First-principles data

formula	system	theory	remark	result
F solute at the Σ5(210)[001] STGB in bcc W	one solute per 0.90 nm² of boundary area	r2SCAN meta-GGA	only its sign was checked against measurements	Rice-Wang embrittlement energy per solute atom, signed negative for embrittlers and positive for cohesion enhancers, solute at its lowest-energy site on either fracture surface -3.86 eV; change in work of separation per area, solute in the most favourable surface site on either side of the fracture -0.69 J m⁻²
interstitial B at the coincidence interface of Al3Sc(111) with N-terminated WC-type TaN(0001)	one solute atom per 0.87 nm², matched at 1:4 surface cells, rotated by 0°, TaN strained by -1.6% and -1.6%	r2SCAN meta-GGA	this method missed its lab check; an idealized interface, with no sites tried inside the TaN; the conductor would break within itself first; the fracture surfaces are metastable	Rice-Wang ΔW_sep per solute, solute retained on the cleaved Al3Sc surface (< 0 embrittling) -1.07 eV; solute effect on work of separation, ΔW_sep per unit area, solute on the Al3Sc cleavage surface -0.20 J m⁻²
lead segregated at the Mo(001)∥TiN(001) coincidence interface	area per solute 0.79 nm², supercell with 8:9 surface cells, rotation angle 45°, in-plane strains in TiN of -0.7% and -0.7%	r2SCAN meta-GGA	this method missed its lab check; an idealized interface, with no sites tried inside the TiN	Rice-Wang ΔW_sep per solute, solute retained on the cleaved TiN surface (< 0 embrittling) 0.29 eV; solute effect on work of separation, ΔW_sep per unit area, solute on the TiN cleavage surface 0.06 J m⁻²
Ge at the [1-100](11-23) STGB in hcp Ru (tilt axis [1-100], boundary plane (11-23))	one solute per 0.83 nm² of boundary area	r2SCAN meta-GGA	only its sign was checked against measurements; the host has moments that may be an artifact	Rice-Wang embrittlement energy per solute atom, signed negative for embrittlers and positive for cohesion enhancers, solute at its lowest-energy site on either fracture surface -1.45 eV; change in work of separation per area, solute in the most favourable surface site on either side of the fracture -0.28 J m⁻²
interstitial F at the metastable form of the coincidence interface of C54 TiSi2(001) with N-terminated wurtzite AlN(000-1)	interfacial area of 0.79 nm² per solute, 4:9 surface-cell matching, rotated 0.1°, strains of 2.5% and 1.9% applied to AlN, a the shortest and c the longest lattice axis	r2SCAN meta-GGA	this method missed its lab check; an idealized interface, with no sites tried inside the AlN; the clean interface may be only metastable; a lower, rearranged form on a fracture surface isn't counted; the conductor would break within itself first; the fracture surfaces are metastable	Rice-Wang ΔW_sep per solute, solute retained on the cleaved TiSi2 surface (< 0 embrittling) -0.84 eV; solute effect on work of separation, ΔW_sep per unit area, solute on the TiSi2 cleavage surface -0.17 J m⁻²
Ni atom at a Σ9 [1-10] asymmetric tilt boundary with (111)/(-1-15) boundary planes in fcc Cu	one solute per 1.00 nm² of boundary area	r2SCAN meta-GGA	only its sign was checked against measurements	Rice-Wang embrittlement energy per solute atom, signed negative for embrittlers and positive for cohesion enhancers, solute at its lowest-energy site on either fracture surface 0.00 eV; change in work of separation per area, solute in the most favourable surface site on either side of the fracture 0.00 J m⁻²
Ag at the Σ9 (114)[1-10] symmetric tilt grain boundary in fcc Rh	one solute atom per 1.23 nm²	RPBE	only its sign in r2SCAN was checked against measurements; the fracture surfaces are metastable	Rice-Wang strengthening energy per solute atom (positive = strengthening, negative = embrittling), solute left at its as-cleaved site 0.03 eV
Ag in place of Cu at the Σ = 5 (310) symmetric tilt grain boundary (tilt axis [001]) in θ-CuAl2	one solute per 0.91 nm² of boundary area	RPBE	not checked against measurements	Rice-Wang embrittlement energy per solute atom, signed negative for embrittlers and positive for cohesion enhancers, solute at its lowest-energy site on either fracture surface -0.56 eV
Ti substituting for Sc at the coincidence interface of Al3Sc(111) with Ti(0001)	A = 0.87 nm² per solute, coincidence lattice of 1:4 surface meshes, azimuthal rotation 0°, Ti strained by -1.6% and -1.6%	DFT (PBEsol)	the same calculation in r2SCAN missed its lab check; an idealized interface, with no sites tried inside the Ti; the conductor would break within itself first	Rice-Wang strengthening energy per solute atom (positive = strengthening, negative = embrittling), solute remaining on the Ti surface 3.25 eV
Zn segregated to the coincidence interface between Rh(111) and TiN(001)	area per solute 1.00 nm², supercell with 16:11 surface cells, rotation angle 4.3°, in-plane strains in TiN of 2.4% and -0.8%	DFT (PBEsol)	the same calculation in r2SCAN missed its lab check; an idealized interface, with no sites tried inside the TiN	Rice-Wang ΔW_sep per solute, solute retained on the cleaved TiN surface (< 0 embrittling) 1.98 eV